First-principles data

According to r2SCAN+SOC, In₅N₂PSbAs in Cm has a DOS within ~0.4 eV of EF of 0.086 states/eV per atom.
At the DFT-r2SCAN level, Ge₅C in P2₁ (+4.5% uniaxial strain parallel to [010]) shows a DOS within ~0.4 eV of EF of 0.174 states/eV per atom and a uniaxial tensile stress (negative in compression) of 0.948 GPa.
At the mBEEF level, CuPbSb in P2₁3 shows a DOS within ~0.4 eV of EF of 0.508 states/eV per atom.
At the DFT-r2SCAN level, Ge₂SnTe₃S in Cm shows a DOS within ~0.4 eV of EF of 0.326 states/eV per atom, a Hill-averaged shear modulus GH of 11.39 GPa, a Hill Young's modulus EH of 29.58 GPa, a frequency of the highest optical mode at Γ in the computed cell of 240.9 cm-1, a Voigt-Reuss-Hill Poisson ratio ν_VRH of 0.298 and a longitudinal sound velocity vl (polycrystalline) of 2.679 km s⁻¹.
According to MS2, La₂AsSb in R3̄m has a DOS within ~0.4 eV of EF of 0.175 states/eV per atom.
According to sX-LDA, TiMo3S2Se6 in P3m1 (-4.5% biaxial strain in the (0001) plane) has a DOS within ~0.4 eV of EF of 0.132 states/eV per atom.
According to DFT (LDA), Pd4Al3In5 in P-43m has a DOS within ~0.4 eV of EF of 0.388 states/eV per atom and an alloy formation enthalpy from the Fm3̄m parent compounds PdAl₂ and PdIn₂ of 47.16 meV/atom.
According to HSE12s, PdNiAs in P6̄2m has a DOS within ~0.4 eV of EF of 0.319 states/eV per atom.
According to DFT (LDA), PdTeSe in P2₁/c (-0.8% uniaxial strain parallel to [010]) has a DOS within ~0.4 eV of EF of 0.497 states/eV per atom.
At the MS-B86bl level, Sr₂IrPtCN in F222 shows a DOS within ~0.4 eV of EF of 0.320 states/eV per atom.
According to MS-B86bl, SnGe₇C₄ in P3m1 (uniaxial [112̄0] strain of +1%, laterally clamped) has a DOS within ~0.4 eV of EF of 0.144 states/eV per atom.
According to DFT (LDA), CaRu₂GeP in Fmm2 has a DOS within ~0.4 eV of EF of 0.458 states/eV per atom.